First-principles data

Calculations on the reaction O-SiH(NMe2)2* → O-SiH(NMeCH2)* + HNMe2 (hydrogen transfer between ligands; following O-H* + SiH(NMe2)3 → O-SiH(NMe2)2* + HNMe2; the grafted Si is bonded to one O of the surface) on hydroxylated (101) surface of α-cristobalite SiO2, 4.9 OH nm⁻², all single silanols (slab model with a 1.63 nm² lateral cell) with rev-vdW-DF2//r²SCAN+rVV10 (remark: not checked against measurements; a lower path may exist) yield an activation energy of 2.48 eV.
Calculations on the reaction [C5H7O2]* + Mo(NtBu)2(NMe2)2 → NMe2* + [C5H7O2]Mo(NtBu)2(NMe2) (Mo(NtBu)2(NMe2)2 = bis(tert-butylimido)bis(dimethylamido)molybdenum) at a full inhibitor layer of acetylacetone (enol) (bound by Hacac + NH2* → C5H7O2* + NH3; 3.4 per nm²), less one molecule per cell, on amorphous Si3N4 with surface densities of 4.3 NH2 and 4.3 NH per nm² (1.16 nm² of surface per supercell) with rev-vdW-DF2//r²SCAN+rVV10 (remark: not checked against measurements; crowded by its periodic images; from a constrained structure, not a true saddle; its edge-sharing tetrahedra may be unusually reactive; one patch of a glass that a learned potential made; the slab has a lower form) yield an activation energy E_a referenced to the adsorbed state of 4.52 eV.
Calculations on the reaction O-H* + Ru(tmm)(CO)3 → O-Ru(CO)3(tmm·H)* (Ru(tmm)(CO)3 = tricarbonyl(trimethylenemethane)ruthenium) on amorphous HfO2 film surface with an areal OH density of 6.7/nm² (1.19 nm² of surface per supercell) with r²SCAN+rVV10 (remark: this method missed its lab check on barriers; one patch of a glass that a learned potential made) yield an activation energy E_a referenced to the adsorbed state of 1.16 eV and a transition-state energy relative to the separated reactants of 0.29 eV.
With RPBE//r²SCAN+rVV10, we obtain for the reaction HfCpCl3 → C5H4Cl3Hf* + H* (by C-H scission, with the H going to the surface's N; HfCpCl3 = trichloro(cyclopentadienyl)hafnium) on bare (100) face of TiN (1.16 nm² of surface per supercell) (remark: r2SCAN+rVV10 missed its lab check on barriers) an activation energy E_a referenced to the adsorbed state of 1.16 eV and a transition-state energy relative to the separated reactants of 1.01 eV.
Calculations on the reaction PH2* + H* → PH* + H2(g) (elimination from an adsorbed fragment; the group's H leaves with the other site's H, and its P atom bonds to that site) at two neighbouring atoms of a step's edge (Si-PH2 and Si-H) on H-covered Si(001)-(2×1) with unrebonded SB step edges, apart from the reacting sites (slab model with a 4.73 nm² lateral cell) with HSE06-D3(BJ)//r²SCAN+rVV10 (remark: not checked against measurements) yield an activation energy of 2.35 eV and an E_a,rev (from adsorbed products) of 1.19 eV.
With rev-vdW-DF2//r²SCAN+rVV10, we obtain for the reaction O-H* + SiCl4 → O-SiCl3* + HCl (first ligand exchange) on hydroxylated α-Al2O3(0001), with 15.3 bridging OH per nm² (1.37 nm² cell) (remark: r2SCAN+rVV10 missed its lab check on barriers) an E_a (relative to the adsorbed state) of 0.76 eV, a transition-state energy relative to the separated reactants of 0.36 eV and an overall energy barrier including desorption (largest rise from any state to a later one) of 0.76 eV.
Calculations on the etch step *GaF + HF(g) → *GaF-F + H (on 1 N) (HF splitting its H-F bond) on GaN(0001), with three F for every four top Ga atoms (one N at the site coordinated before the step to Ga at 1.95, 1.95, 1.95 and 1.97 Å, 1.05 nm² simulation cell) with ωB97M-V//r²SCAN+rVV10 (remark: not checked against measurements; a higher saddle may lie on the way; a lower path may exist; the polar slab has an unscreened field; the saddle covers only a later part of the step) yield an activation energy E_a, referenced to the adsorbed state of 1.44 eV and a transition-state energy relative to the separated reactants of 0.26 eV.
Calculations on the reaction N-H* + HfCl4 → N-HfCl3* + HCl (first ligand exchange) on AlN(10-10) with adsorbed NH2 (one per top Al) and H (one per top N) (slab model with a 0.93 nm² lateral cell) with rev-vdW-DF2//r²SCAN+rVV10 (remark: r2SCAN+rVV10 missed its lab check on barriers; other bonds change too) yield an E_a (relative to the adsorbed state) of 0.75 eV, a transition-state energy relative to the separated reactants of -1.12 eV, a reverse barrier relative to an intermediate state of 0.53 eV and an overall energy barrier including desorption (largest rise from any state to a later one) of 1.59 eV.
With r²SCAN+rVV10, we obtain for the reaction Ge2H6(g) → GeH3* + GeH3* (dissociative adsorption) at the two atoms of one dimer (bare Ge and bare Ge) on H-terminated Si0.5Ge0.5(001)-(2×1) apart from the reaction site, pseudomorphically strained to Si (−2.0%) (slab model with a 2.36 nm² lateral cell) (remark: this method missed its lab check on barriers; one random arrangement of the alloy) an E_a (relative to the adsorbed state) of 0.94 eV, a transition-state energy relative to the separated reactants of 0.44 eV and an overall reaction barrier, maximum energy rise from any state to a subsequent state of 0.94 eV.
With rev-vdW-DF2//r²SCAN+rVV10, we obtain for the reaction TiCl4 → TiCl4* (between the inhibitors) at a full inhibitor layer of butanethiol (bound by BuSH → C4H9S* + ½ H2; 5.7 per nm²), less one molecule per cell, on bare Ru(0001) surface (1.57 nm² of surface per supercell) (remark: not checked against measurements; the adsorbed precursor is ionized, so this holds only at about one per cell; the inhibitors move aside, over an unknown barrier; the top may be a constrained point on the way into the layer) an activation energy E_a referenced to the adsorbed state of 0.83 eV.
Calculations on the reaction Cl* + BuSH → SBu* + HCl (BuSH = butanethiol) on Cu(100), with half a layer of Cl in fourfold hollows (c(2×2)) (1.01 nm² of surface per supercell) with RPBE//r²SCAN+rVV10 (remark: r2SCAN+rVV10 missed its lab check on barriers) yield an activation energy E_a referenced to the adsorbed state of 1.70 eV and a transition-state energy relative to the separated reactants of 1.98 eV.
With rev-vdW-DF2//r²SCAN+rVV10, we obtain for the reaction Ru(tmm)(CO)3 → C7H5O3Ru* + H* (by C-H scission; Ru(tmm)(CO)3 = tricarbonyl(trimethylenemethane)ruthenium) on amorphous WO3, OH coverage 4.1 nm⁻² (native WOx model) (1.46 nm² of surface per supercell) (remark: r2SCAN+rVV10 missed its lab check on barriers; one patch of a glass that a learned potential made) an activation energy E_a referenced to the adsorbed state of 1.93 eV and a transition-state energy relative to the separated reactants of 1.34 eV.
With rev-vdW-DF2//r²SCAN+rVV10, we obtain for the reaction Ta(NtBu)(NMe2)3 → Ta(NtBu)(NMe2)2* + NMe2* (Ta(NtBu)(NMe2)3 = (tert-butylimido)tris(dimethylamido)tantalum) on bare Mo(110) surface (1.12 nm² of surface per supercell) (remark: r2SCAN+rVV10 missed its lab check on barriers) an activation energy E_a referenced to the adsorbed state of 0.23 eV and a transition-state energy relative to the separated reactants of -3.40 eV.